First-principles data

| Crystal | Method | Remark | Φ_Bn [eV] | Φ_Bp [eV] |
|---|---|---|---|---|
| P4̄m2 InGaSb₂(100) [zincblende (110)] covered by Pm3̄m TiTc(110) | r²SCAN+rVV10 with HSE06 band edges | this method failed a lab check: a barrier's change between two metals on one substrate | -0.07 | 0.18 |
| P63/mmc Ti3Al(0001) on Pnma BaCu2S2(100) | r²SCAN+rVV10 with HSE06 band edges | this method failed a lab check: a barrier's change between two metals on one substrate | 0.96 | 1.07 |
| 1L SnSe₂/Nb₂CS₂ | r²SCAN+rVV10 with HSE06 band edges | this method failed a lab check: a barrier's change between two contacts, against spectra | 0.631 | 0.804 |
| P6₃/mmc WS₂(0001) covered by I4₁md NbAs(103) | r²SCAN+rVV10 with HSE06 band edges | this method failed a lab check: a barrier's change between two metals on one substrate | 0.94 | 0.56 |
| Fdd2 Sr₃P₄(010) covered by Pnma PdSi(011) | r²SCAN+rVV10 with HSE06 band edges | this method failed a lab check: a barrier's change between two metals on one substrate | 0.98 | 0.53 |
| CuSe₂ on top of AlGaN₂(0001̄) | r²SCAN with HSE06 band edges | this method failed its lab check | 3.30 | 0.88 |
| Cmm2 V₂MoO₈(010) covered by Pm3̄m RuAl(110) | r²SCAN+rVV10 with HSE06 band edges | this method failed a lab check: a barrier's change between two metals on one substrate | -0.12 | 2.06 |
| I4₁/amd SrCu₂O₂(100) covered by I4/mmm NbPd₃(112) | r²SCAN+rVV10 with HSE06 band edges | this method failed a lab check: a barrier's change between two metals on one substrate | 0.92 | 2.17 |